First-principles data

We ran harmonic transition-state theory on rev-vdW-DF2 on the reaction Ni(tmeda)Cl* + AlH(CH3)2Cl* → NiH(tmeda)Cl* + Al(CH3)2Cl* on Al-terminated NiAl(100) (tmeda: tetramethylethylenediamine) (remark: this method missed its lab check on barriers; the barrier may be far too high, as the path may not begin at the reactant's lowest pose; no saddle, as the path falls straight to the products) and found that its log₁₀(k_−1/s⁻¹), reverse step, per site with θ = 1 for each reacting adsorbate, T = 300 °C is 6.2. We ran harmonic transition-state theory on rev-vdW-DF2 on the elementary step O3* → O2* + O* on the Ir(111) surface precovered by 2.5 Me-amd nm⁻² (1.61 nm² cell, Me-amd: N,N'-dimethylacetamidinate) (remark: this method missed its lab check on clean surfaces' barriers; an adsorbed state may be short-lived; no saddle was found on the path; may be too fast, as any rise to the separated fragments isn't counted) and found that its log₁₀(k_−1/s⁻¹), reverse step, per site with θ = 1 for each reacting adsorbate, T = 300 °C is -5.3. When the reaction H2O2* → 2 OH* on Mo(110) precovered with 2.7 CH2CHCH2 per nm² (1.12 nm² cell) is calculated with harmonic transition-state theory on rev-vdW-DF2 (remark: this method missed its lab check on clean surfaces' barriers; no saddle, as the path falls straight to the products; may be too fast, as any rise to the separated fragments isn't counted; a reactant or product has no intact minimum), the log₁₀(k_−1/s⁻¹), reverse step, per site with θ = 1 for each reacting adsorbate, T = 300 °C is -30.4. We ran harmonic transition-state theory on RPBE//rev-vdW-DF2 on the reaction Mo(NH3)Cp2* → Mo(NH3)(Cp)* + (Cp)* on Mo/N-terminated β-Mo2N(001) (remark: the barrier may be far too high, as the path may not begin at the reactant's lowest pose; no saddle was found on the path) and found that its log₁₀(k_−1/s⁻¹), reverse step, per site with θ = 1 for each reacting adsorbate, T = 300 °C is 9.1. When the reaction RuCp2* → Ru(Cp)* + (Cp)* on Ru(10-15) is calculated with harmonic transition-state theory on RPBE//rev-vdW-DF2 (remark: an adsorbate's ring lies on the surface, and has nearly left its metal; DFT didn't follow the whole path), the log₁₀(k_−1/s⁻¹), reverse step, per site with θ = 1 for each reacting adsorbate, T = 300 °C is -6.2. We ran harmonic transition-state theory on RPBE//rev-vdW-DF2 on the reaction Rh(C2H4)2(Cp)* → Rh(C2H4)(Cp)* + C2H4* on Rh(111) (remark: an adsorbate's ring lies on the surface, and has nearly left its metal; a lower path, on which other bonds change too, may exist) and found that its log₁₀(k_−1/s⁻¹), reverse step, per site with θ = 1 for each reacting adsorbate, T = 300 °C is -6.4. We ran harmonic transition-state theory on r2SCAN+rVV10//rev-vdW-DF2 on the reaction SiH2Cl2* → SiHCl2* + H* on Si-terminated Mo3Si(110) precovered with 3.7 PF3 per nm² (1.35 nm² cell) (remark: the same calculation in rev-vdW-DF2 missed its lab check on clean surfaces' barriers; the layer rearranges into a higher form than its reference, and a lower one may exist) and found that its log₁₀(k_−1/s⁻¹), reverse step, per site with θ = 1 for each reacting adsorbate, T = 300 °C is 9.5 and its base-10 logarithm of the reaction probability per incident gas molecule at 300 °C, if not blocked by the layer is 0.0. When the reaction HfCp2Cl2* + SiI3* → HfCp2Cl* + SiClI3* on Si-terminated HfSi(210) (axes b < c < a) is calculated with harmonic transition-state theory on r2SCAN+rVV10//rev-vdW-DF2 (remark: the same calculation in rev-vdW-DF2 missed its lab check on barriers; an adsorbate has partly split; a pose with a barely broken bond is lower; only an estimate, as no saddle converged), the log₁₀(k_−1/s⁻¹), reverse step, per site with θ = 1 for each reacting adsorbate, T = 300 °C is 4.8.